MoH(O)$_2$Cl + H$_2$ → MoH$_2$(O)$_2$ + HCl (gas-phase protonolysis) | collision-limit rate theory on ωB97M-V//ωB97X-D3(BJ) (remark: this method missed its lab check on rates; no saddle was found, and the real rate may be far lower) | log10 of an upper bound on the rate constant in cm³ molecule⁻¹ s⁻¹ (100 °C, high-pressure limit): -27.3 | log10 of an upper bound on the rate constant in cm³ molecule⁻¹ s⁻¹ (200 °C, high-pressure limit): -23.3 | log10 of an upper bound on the rate constant in cm³ molecule⁻¹ s⁻¹ (300 °C, high-pressure limit): -20.7 | log10 of an upper bound on the rate constant in cm³ molecule⁻¹ s⁻¹ (400 °C, high-pressure limit): -18.9